DFT-HSE06 gives AlP in #225 (using the AlAs cell parameters) a calculated energy band gap of 0.0 eV. As measured, unstrained AlP (F-43m) has a band gap of 2.45 eV (300 K, indirect).
optB88-vdW predicts that Sr₂TiSnO₆ in #225 (+2% biaxial strain parallel to (001), zero out-of-plane strain) has a calculated energy band gap of 3.0 eV.
DFT-HSE06 predicts that a 2D sheet of HfMoSe₄ (using the VMoSe₄ cell parameters) has a calculated energy band gap of 0.0 eV.
DFT-PBE predicts that Ca₄Ag₂PbBi in #166 has a calculated energy band gap of 0.0 eV.